DFT results

HSE06 ΔSCF on r2SCAN+rVV10 geometries predicts that a C atom (in a molecule with no bond to the surface; bonded to N and 2 C; C-N 1.36 Å, C-C 1.40 to 1.41 Å) of intact adsorbed benzotriazole on OH-terminated α-cristobalite SiO2(101) bearing 4.9 single Si–OH groups per square nanometer (areal coverage of 0.61 per square nanometer) (remark: not checked against measurements) has a core-level C 1s binding-energy shift (relative to C bonded to N and 2 C in gaseous benzotriazole, 1.36, 1.39 and 1.41 Å from its heavy neighbours) of -0.03 eV.